Simulation summary

According to DFT (LDA), Ni3Cr3C2N2 (space group No. 8) has a density of states within about 0.4 eV of the Fermi level of 0.786 states/eV per atom and a largest spin moment on one atom of 0.000 μB.
At the DFT (r2SCAN) level, GaAuZr4N2 (space group No. 187) shows a density of states within about 0.4 eV of the Fermi level of 0.449 states/eV per atom.
According to HSE03, neutral silver on the aluminum site (AgAl) (site 1 of 3) in Al4ZnAg3Ba2 (space group No. 115) (40-atom host supercell) has a density of states within about 0.4 eV of the Fermi level of 0.541 states/eV per atom.
At the hybrid DFT (HSE06) level, substitutional cobalt on the nickel site (CoNi) (next to 3 B and 10 Ni) in Ni3B (space group No. 1) (1 of 24 replaced) (remark: doubtful: the cells may differ in a second way, such as a distortion that only some of them made, so their differences needn't come from the stated change) shows a density of states within about 0.4 eV of the Fermi level of 0.323 states/eV per atom, a spin polarisation near the Fermi level of -8.83 %, a net spin moment of the cell of 9.696 μB and a largest spin moment on one atom of 2.013 μB.
According to DFT (r2SCAN), substitutional rubidium on the barium site (RbBa) in Cu4BaO4 (space group No. 125) (1 of 4 replaced) has a density of states within about 0.4 eV of the Fermi level of 0.581 states/eV per atom, a spin polarisation near the Fermi level of -58.81 %, a net spin moment of the cell of 8.999 μB and a largest spin moment on one atom of 0.379 μB.
At the rMS-RPBEl level, Ga2PdY3Mg3 (space group No. 157) shows a density of states within about 0.4 eV of the Fermi level of 0.714 states/eV per atom.
According to DFT-PBEsol, Zr10Mo10B2C13 (space group P1) (middle pair) has a density of states within about 0.4 eV of the Fermi level of 0.446 states/eV per atom.
At the HISS level, neutral boron in an interstitial position (B_i) in Sn4CuPd (space group No. 69) (24-atom host supercell) shows a density of states within about 0.4 eV of the Fermi level of 0.324 states/eV per atom.
At the DFT (LDA) level, B2 AlNi shows a density of states within about 0.4 eV of the Fermi level of 0.436 states/eV per atom.
At the HSEsol level, WTiC2 (space group Pmm2) shows a density of states within about 0.4 eV of the Fermi level of 0.522 states/eV per atom.
According to vdW-DF-C09, MoCu4SO10 (space group No. 8) has a density of states within about 0.4 eV of the Fermi level of 0.417 states/eV per atom.
At the BEEF-vdW level, Sn7Ge6Si3 (space group No. 156) shows a density of states within about 0.4 eV of the Fermi level of 0.155 states/eV per atom.